DFT results

## diamond cubic Si, substitutional Au neighboring a Li interstitial defect, charge +1, spin 3/2, about C3v symmetry, nucleus: Si with 4 Si at 2.36 Å, 5.96 Å from the atom with the most spin, mean of 6 alike
PBEsol on HSE06 geometries results
remark: the ground state is unsure
net spin on the atom (in its Voronoi cell): 0.033 electrons

## beta-Si3N4 (P6_3/m), substitutional Os on the Si site, charge +1, spin 1/2, about Cs symmetry, nucleus: Si with 4 N at 1.71 to 1.73 Å, 3.02 Å from the atom with the most spin, mean of 2 alike
r²SCAN on HSE06 geometries results
net spin on the atom (in its Voronoi cell): 0.005 electrons

## 4H-SiC (P63mc), C on Si's site next to Sc on Si's site, 4H polytype, charge 0, spin 1/2, on the hexagonal site of Si and the quasi-cubic site of Si, about Cs symmetry, nucleus: Si with 4 C at 1.87 to 1.89 Å, 1.87 Å from the atom with the most spin
PBEsol on HSE06 geometries results
net spin on the atom (in its Voronoi cell): 0.010 electrons

## hexagonal La2O3 (P-3m1), Sn on La's site, charge 0, spin 1/2, about C3v symmetry, nucleus: La with 7 O at 2.35 to 2.78 Å, 6.43 Å from the atom with the most spin
DD-PBE0 on HSE06 geometries results
remark: this charge is never the stable one
net spin on the atom (in its Voronoi cell): 0.001 electrons

## zinc-blende SiGe (F-43m), substitutional Hg on the Si site, an ordered alloy, charge 0, spin 1, about C3v symmetry, nucleus: Si with 4 Ge at 2.37 to 2.40 Å, 4.78 Å from the atom with the most spin, mean of 3 alike
r²SCAN on HSE06 geometries results
remark: the ground state is unsure
net spin on the atom (in its Voronoi cell): 0.017 electrons

## monoclinic HfO2 (P2_1/c), substitutional Mg on the Hf site neighboring substitutional W on the Hf site, charge -1, spin 1/2, about C1 symmetry, nucleus: Hf with 7 O at 2.04 to 2.24 Å, 3.48 Å from the atom with the most spin
DD-PBE0 on HSE06 geometries results
net spin on the atom (in its Voronoi cell): 0.001 electrons

## α-quartz SiO2 (P3_221), substitutional C on the Si site neighboring a Li interstitial defect, charge 0, spin 1/2, about C1 symmetry, nucleus: Si with 4 O at 1.61 to 1.62 Å, 2.92 Å from the atom with the most spin
DD-PBE0 on HSE06 geometries results
net spin on the atom (in its Voronoi cell): 0.012 electrons

## monoclinic ZrO2, substitutional Sr on the Zr site neighboring a vacant O site, charge -1, spin 1/2, on the O site with 3 Zr at a mean 2.09 Å, about C1 symmetry, nucleus: Zr with 7 O at 2.04 to 2.29 Å, 3.53 Å from the atom with the most spin
r²SCAN on HSE06 geometries results
net spin on the atom (in its Voronoi cell): 0.006 electrons

## HfSiO4 (I4_1/amd), substitutional Fe on the Hf site, charge -1, spin 5/2, about D2d symmetry, nucleus: Si with 4 O at 1.61 to 1.64 Å, 2.99 Å from the atom with the most spin, mean of 2 alike
DD-PBE0 on HSE06 geometries results
net spin on the atom (in its Voronoi cell): 0.001 electrons

## rutile SnO2 (P4_2/mnm), substitutional Ga on the Sn site neighboring a H interstitial defect, charge +1, spin 1/2, about C1 symmetry, nucleus: Sn with 6 O at 2.06 to 2.07 Å, 4.77 Å from the atom with the most spin
HSE06 results
net spin on the atom (in its Voronoi cell): 0.000 electrons

## hafnium zirconium oxide (HfZrO4) (Pc), substitutional La on the Zr site neighboring substitutional N on the O site, polar orthorhombic phase, Hf and Zr in alternate (001) planes, charge +1, spin 1/2, on the O site with 2 Hf and 2 Zr at a mean 2.19 Å, about C1 symmetry, nucleus: La with 7 O at 2.26 to 2.73 Å and 1 N at 2.67 Å, part of the defect, 2.67 Å from the atom with the most spin
r²SCAN on HSE06 geometries results
net spin on the atom (in its Voronoi cell): 0.003 electrons

## zinc-blende GaAs (F-43m), As on Ga's site next to Ga on As's site, charge +1, spin 1/2, about Cs symmetry, nucleus: As with 4 Ga at 2.45 to 2.46 Å, 8.0 Å from the atom with the most spin, mean of 2 alike
HSE06 results
remark: probably depends on the cell's size; sensitive to the k-mesh
net spin on the atom (in its Voronoi cell): 0.022 electrons
net s spin on the atom (in its PAW sphere): 0.001 electrons
net p spin on the atom (in its PAW sphere): 0.013 electrons

## diamond-cubic Ge, As–vacancy pair, at the measured lattice, charge -2, spin 1/2, about Cs symmetry, nucleus: Ge with 4 Ge at 2.45 to 2.49 Å, 4.32 Å from the atom with the most spin, mean of 2 alike
r²SCAN on HSE06 geometries results
remark: probably depends on the cell's size; sensitive to the k-mesh
net spin on the atom (in its Voronoi cell): 0.035 electrons

## zinc-blende InP (F-43m), substitutional N on the P site neighboring a P-on-In antisite, charge +1, spin 1/2, about C3v symmetry, nucleus: P with 1 P at 2.26 Å and 3 In at 2.61 to 2.65 Å, 4.57 Å from the atom with the most spin, mean of 3 alike
HSE06 results
remark: this charge is never the stable one
net spin on the atom (in its Voronoi cell): 0.009 electrons
net p spin on the atom (in its PAW sphere): 0.004 electrons

## zinc-blende GaP (F-43m), Hg on Ga's site, charge 0, spin 1/2, about Cs symmetry, nucleus: P with 4 Ga at 2.35 to 2.37 Å, 3.76 Å from the atom with the most spin
HSE06 results
remark: probably depends on the cell's size; sensitive to the k-mesh
net spin on the atom (in its Voronoi cell): 0.030 electrons
net s spin on the atom (in its PAW sphere): 0.001 electrons
net p spin on the atom (in its PAW sphere): 0.020 electrons

## α-quartz GeO2 (P3_121), substitutional F on the O site neighboring substitutional Y on the Ge site, charge +1, spin 1/2, about C1 symmetry, nucleus: F with 1 Ge at 1.82 Å and 1 Y at 2.19 Å, part of the defect, 2.94 Å from the atom with the most spin
r²SCAN on HSE06 geometries results
net spin on the atom (in its Voronoi cell): -0.001 electrons